{"formula": "Ga4Al3NP6", "sg": "R3m, #160", "xc": "GGA-PBEsol", "lowest zone-center optical phonon frequency (negative if imaginary) [cm^-1]": 44.10}
{"formula": "MgYAlGe2", "sg": "P3m1", "xc": "r²SCAN+SOC", "density of states within about 0.2 eV of the Fermi energy [states/eV per atom]": 0.127}